Task: estimate the r2SCAN+rVV10 result for C21H17NO in Pc, No. 7.
Answer: electrons per atom (filled shells, C 2p) 2.8, band centre from the valence band top (filled shells, C 2p) -4.71 eV, electrons per atom (filled shells, H 1s) 0.7, band centre from the valence band top (filled shells, H 1s) -5.67 eV, electrons per atom (filled shells, O 2p) 4.7 and band centre from the valence band top (filled shells, O 2p) -2.87 eV

Task: estimate the r2SCAN meta-GGA result for ZnGa4Al4 in I4/mmm, No. 139.
Answer: electrons per atom (filled shells, Al 3p) 2.1 and band centre from the Fermi level (filled shells, Al 3p) -4.71 eV

Task: estimate the r2SCAN+U result for CrZrSnO6 in P42nm.
Answer: electrons per atom (filled shells, Sn 5p) 0.9, band centre from the valence band top (filled shells, Sn 5p) -4.25 eV, electrons per atom (filled shells, O 2p) 4.9 and band centre from the valence band top (filled shells, O 2p) -2.61 eV

Q: What does r2SCAN meta-GGA give for Ta5Mn24 in I-43m?
A: The electrons per atom (filled shells, Ta 5d) is 4.3, the band centre from the Fermi level (filled shells, Ta 5d) is -2.20 eV, the electrons per atom (filled shells, Mn 3d) is 5.7 and the band centre from the Fermi level (filled shells, Mn 3d) is -2.92 eV.

Task: estimate the r2SCAN+rVV10 result for C8H16CuIN4S2 in C2/c, No. 15.
Answer: electrons per atom (filled shells, N 2p) 3.3, band centre from the valence band top (filled shells, N 2p) -5.82 eV, electrons per atom (filled shells, H 1s) 0.6, band centre from the valence band top (filled shells, H 1s) -6.30 eV, electrons per atom (filled shells, Cu 3d) 9.8 and band centre from the valence band top (filled shells, Cu 3d) -1.00 eV

Task: estimate the r2SCAN meta-GGA result for YMoGe3 in P6_3/mmc, No. 194.
Answer: electrons per atom (filled shells, Y 4d) 2.0, band centre from the Fermi level (filled shells, Y 4d) -3.65 eV, electrons per atom (filled shells, Mo 4d) 5.5, band centre from the Fermi level (filled shells, Mo 4d) -2.86 eV, electrons per atom (filled shells, Ge 4s) 1.3 and band centre from the Fermi level (filled shells, Ge 4s) -9.48 eV

Q: What does r2SCAN meta-GGA give for La2YZn2Ga2 in R-3m, No. 166?
A: The electrons per atom (filled shells, Zn 3d) is 9.9, the band centre from the Fermi level (filled shells, Zn 3d) is -7.61 eV, the electrons per atom (filled shells, Ga 4s) is 1.2, the band centre from the Fermi level (filled shells, Ga 4s) is -6.74 eV, the electrons per atom (filled shells, Ga 4p) is 2.8 and the band centre from the Fermi level (filled shells, Ga 4p) is -2.30 eV.

Task: estimate the r2SCAN+U result for K6NpO6 in R-3, No. 148.
Answer: electrons per atom (filled shells, K 3p) 6.0, band centre from the valence band top (filled shells, K 3p) -12.76 eV, electrons per atom (filled shells, Np 6d) 1.7, band centre from the valence band top (filled shells, Np 6d) -2.29 eV, electrons per atom (filled shells, Np 5f) 3.5 and band centre from the valence band top (filled shells, Np 5f) -0.92 eV

Q: What does r2SCAN meta-GGA give for LiTlTeS3 in Cmcm, No. 63?
A: The electrons per atom (filled shells, S 3p) is 4.7 and the band centre from the Fermi level (filled shells, S 3p) is -2.38 eV.

Q: What does r2SCAN+rVV10 give for FrCaBr3 in Pm-3m?
A: The electrons per atom (filled shells, Br 4p) is 5.8 and the band centre from the valence band top (filled shells, Br 4p) is -1.04 eV.

Task: estimate the r2SCAN meta-GGA result for Cu3In3O8 in P21/c.
Answer: electrons per atom (filled shells, O 2p) 5.0 and band centre from the valence band top (filled shells, O 2p) -3.48 eV

Q: What does r2SCAN meta-GGA give for SrLa2PtO6 in P21/c?
A: The electrons per atom (filled shells, La 5d) is 1.2, the band centre from the valence band top (filled shells, La 5d) is -3.06 eV, the electrons per atom (filled shells, La 4f) is 0.2, the band centre from the valence band top (filled shells, La 4f) is -2.12 eV, the electrons per atom (filled shells, Pt 5d) is 7.6 and the band centre from the valence band top (filled shells, Pt 5d) is -3.40 eV.

Q: What does r2SCAN meta-GGA give for Ni3IrGa4 in I4/mmm, No. 139?
A: The electrons per atom (filled shells, Ni 3d) is 8.9, the band centre from the Fermi level (filled shells, Ni 3d) is -2.25 eV, the electrons per atom (filled shells, Ir 5d) is 8.1, the band centre from the Fermi level (filled shells, Ir 5d) is -3.54 eV, the electrons per atom (filled shells, Ga 4s) is 1.0 and the band centre from the Fermi level (filled shells, Ga 4s) is -8.15 eV.

Task: estimate the r2SCAN meta-GGA result for TiTa6Nb5 in Immm.
Answer: electrons per atom (filled shells, Ti 3d) 2.8, band centre from the Fermi level (filled shells, Ti 3d) -1.24 eV, electrons per atom (filled shells, Ta 5d) 4.0, band centre from the Fermi level (filled shells, Ta 5d) -1.65 eV, electrons per atom (filled shells, Nb 4d) 4.3 and band centre from the Fermi level (filled shells, Nb 4d) -1.66 eV

Task: estimate the r2SCAN meta-GGA result for NbCo2B2 in I4/mmm, No. 139.
Answer: electrons per atom (filled shells, Nb 4d) 4.0, band centre from the Fermi level (filled shells, Nb 4d) -3.48 eV, electrons per atom (filled shells, Co 3d) 7.8, band centre from the Fermi level (filled shells, Co 3d) -2.31 eV, electrons per atom (filled shells, B 2p) 2.7 and band centre from the Fermi level (filled shells, B 2p) -4.31 eV

Q: What does r2SCAN+rVV10 give for Rb2RhBr2Cl4 in I4/mmm, No. 139?
A: The electrons per atom (filled shells, Rb 4p) is 6.0, the band centre from the Fermi level (filled shells, Rb 4p) is -9.03 eV, the electrons per atom (filled shells, Rh 4d) is 7.5, the band centre from the Fermi level (filled shells, Rh 4d) is -2.70 eV, the electrons per atom (filled shells, Br 4p) is 5.3 and the band centre from the Fermi level (filled shells, Br 4p) is -1.67 eV.

Q: What does r2SCAN meta-GGA give for La2Mg12Ga7 in P-3, No. 147?
A: The electrons per atom (filled shells, La 5d) is 2.3, the band centre from the Fermi level (filled shells, La 5d) is -1.95 eV, the electrons per atom (filled shells, La 4f) is 0.2, the band centre from the Fermi level (filled shells, La 4f) is -1.06 eV, the electrons per atom (filled shells, Ga 4s) is 1.6 and the band centre from the Fermi level (filled shells, Ga 4s) is -6.30 eV.

Task: estimate the r2SCAN meta-GGA result for Hf2ZrIrAu2Al3 in Amm2, No. 38.
Answer: electrons per atom (filled shells, Hf 5d) 3.0, band centre from the Fermi level (filled shells, Hf 5d) -2.47 eV, electrons per atom (filled shells, Zr 4d) 3.0, band centre from the Fermi level (filled shells, Zr 4d) -2.21 eV, electrons per atom (filled shells, Ir 5d) 8.1 and band centre from the Fermi level (filled shells, Ir 5d) -3.37 eV

Q: What does r2SCAN meta-GGA give for MgAgAs-type HoAuSn?
A: The electrons per atom (filled shells, Ho 5d) is 2.2, the band centre from the valence band top (filled shells, Ho 5d) is -2.93 eV, the electrons per atom (filled shells, Au 5d) is 9.5, the band centre from the valence band top (filled shells, Au 5d) is -5.63 eV, the electrons per atom (filled shells, Sn 5s) is 1.4 and the band centre from the valence band top (filled shells, Sn 5s) is -7.77 eV.

Task: estimate the r2SCAN meta-GGA result for NbRh6In5 in Cmmm, No. 65.
Answer: electrons per atom (filled shells, In 5p) 2.1 and band centre from the Fermi level (filled shells, In 5p) -4.13 eV

Q: What does r2SCAN meta-GGA give for Ni5Ge3 in C2/c, No. 15?
A: The electrons per atom (filled shells, Ni 3d) is 8.9, the band centre from the Fermi level (filled shells, Ni 3d) is -2.25 eV, the electrons per atom (filled shells, Ge 4s) is 1.5, the band centre from the Fermi level (filled shells, Ge 4s) is -9.71 eV, the electrons per atom (filled shells, Ge 4p) is 3.0 and the band centre from the Fermi level (filled shells, Ge 4p) is -4.51 eV.

Task: estimate the r2SCAN meta-GGA result for GaGe2Si in I-42d, No. 122.
Answer: electrons per atom (filled shells, Ge 4p) 2.7, band centre from the Fermi level (filled shells, Ge 4p) -2.80 eV, electrons per atom (filled shells, Si 3p) 2.6 and band centre from the Fermi level (filled shells, Si 3p) -3.36 eV

Q: What does r2SCAN meta-GGA give for Tb2B2C3 in Cmmm, No. 65?
A: The electrons per atom (filled shells, Tb 5d) is 2.0, the band centre from the Fermi level (filled shells, Tb 5d) is -3.05 eV, the electrons per atom (filled shells, B 2p) is 2.3, the band centre from the Fermi level (filled shells, B 2p) is -4.78 eV, the electrons per atom (filled shells, C 2p) is 3.2 and the band centre from the Fermi level (filled shells, C 2p) is -6.18 eV.

Task: estimate the r2SCAN+U result for Cs4In3PuBr12 in Im-3m, No. 229.
Answer: electrons per atom (filled shells, Pu 5f) 5.3, band centre from the Fermi level (filled shells, Pu 5f) -2.08 eV, electrons per atom (filled shells, Br 4p) 5.4 and band centre from the Fermi level (filled shells, Br 4p) -3.65 eV

Task: estimate the r2SCAN meta-GGA result for Sc4Sb3P in Cmmm, No. 65.
Answer: electrons per atom (filled shells, Sc 3d) 1.8, band centre from the Fermi level (filled shells, Sc 3d) -2.30 eV, electrons per atom (filled shells, Sb 5s) 1.6, band centre from the Fermi level (filled shells, Sb 5s) -9.33 eV, electrons per atom (filled shells, Sb 5p) 4.0 and band centre from the Fermi level (filled shells, Sb 5p) -2.48 eV

Task: estimate the r2SCAN meta-GGA result for MgMn6GaGe5 in Cm, No. 8.
Answer: electrons per atom (filled shells, Ge 4s) 1.5, band centre from the Fermi level (filled shells, Ge 4s) -9.04 eV, electrons per atom (filled shells, Ge 4p) 3.1 and band centre from the Fermi level (filled shells, Ge 4p) -3.62 eV

Task: estimate the r2SCAN+U result for BaSrNiO4 in I4mm.
Answer: electrons per atom (filled shells, Ba 5p) 5.9, band centre from the Fermi level (filled shells, Ba 5p) -10.15 eV, electrons per atom (filled shells, Ni 3d) 8.0, band centre from the Fermi level (filled shells, Ni 3d) -3.55 eV, electrons per atom (filled shells, O 2p) 5.1 and band centre from the Fermi level (filled shells, O 2p) -1.79 eV

Task: estimate the r2SCAN+U result for MgCdCr4O8 in F-43m, No. 216.
Answer: electrons per atom (filled shells, Cd 4d) 9.9, band centre from the valence band top (filled shells, Cd 4d) -7.27 eV, electrons per atom (filled shells, Cr 3d) 4.1, band centre from the valence band top (filled shells, Cr 3d) -2.20 eV, electrons per atom (filled shells, O 2p) 5.1 and band centre from the valence band top (filled shells, O 2p) -3.58 eV

Task: estimate the r2SCAN+rVV10 result for C10H5IO3 in P-1, No. 2.
Answer: electrons per atom (filled shells, I 5p) 4.9 and band centre from the valence band top (filled shells, I 5p) -1.63 eV

Task: estimate the r2SCAN meta-GGA result for Y2BeAlBO7 in P2_1, No. 4.
Answer: electrons per atom (filled shells, O 2p) 5.0 and band centre from the valence band top (filled shells, O 2p) -2.12 eV

Task: estimate the r2SCAN+rVV10 result for C14H15NO4 in C2/c, No. 15.
Answer: electrons per atom (filled shells, C 2p) 2.7, band centre from the valence band top (filled shells, C 2p) -4.26 eV, electrons per atom (filled shells, H 1s) 0.6, band centre from the valence band top (filled shells, H 1s) -5.84 eV, electrons per atom (filled shells, O 2p) 4.7 and band centre from the valence band top (filled shells, O 2p) -3.16 eV

Q: What does r2SCAN+rVV10 give for C20H14O2S2 in C2/c?
A: The electrons per atom (filled shells, S 3p) is 3.6 and the band centre from the valence band top (filled shells, S 3p) is -3.91 eV.